Crystal & System & Functional & Remark & A_iso(C-13) at the site of maximum spin density, q = -1 [MHz] \\
\hline
interstitial carbon near the interfaces of SiO2 on the polar basal faces of 4H-SiC & 3.3 Å into the amorphous SiO2 from interface 1, the Si face, (0001), of 4H-SiC against SiO2, bonded to 1 O + 1 Si at charge +2, bonded to 1 O + 2 Si at charge -2 & HSE06 & one site in one model; this method missed its lab check & 51.9 \\